First-principles data

1. Sc₅S₂ (C2/c), (001) face, film 15.5 angstroms in thickness: r2SCAN+D3(BJ)-ATM (remark: doubtful: it includes the strain energy of another functional's geometry) surface energy 1.49 J/m²
2. chalcopyrite zinc silicon arsenide: vdW-DF2 computed widest gap near the Fermi level 1.106 eV, computed gap between filled and empty levels 1.106 eV; vs observed: band gap = 1.7 eV (chalcopyrite, 298 K)
3. Cd₂OTe (I4̄2d): r2SCAN formation energy -0.79 eV per atom
4. WSeTe (C2/m), sheet, 2L: HLE17 density of states within about 0.2 eV of the Fermi level 0.267 states/eV per atom
5. AuCu (I4₁/amd): r2SCAN+D3(BJ)-ATM density of states within about 0.2 eV of the Fermi level 0.270 states/eV per atom, mean Fermi velocity 11.84 10⁵ m/s
6. Sr₂Pd₆Cu₃Ag (P6̄m2): BEEF-vdW density of states within about 0.4 eV of the Fermi level 0.446 states/eV per atom, energy of mixing from SrPd3Cu2 and SrPd3Ag2 in the P6/mmm structure 10.01 meV/atom
7. TaPd₉Sb₂ (P4/mmm), Zn substitutional on Pd (Zn_Pd) (site 1 of 4), 11.1% Zn-doped: r2SCAN lattice constant a 4.048 Å, lattice constant c 11.82 Å, mean distance from the doped site to its 12 nearest neighbours 2.730 Å, change in volume per atom 0.896 %
8. Sc₂PtPd (P4/mmm), Lu substitutional on Sc (Lu_Sc), site fraction 1/16: r2SCAN density of states within about 0.4 eV of the Fermi level 0.595 states/eV per atom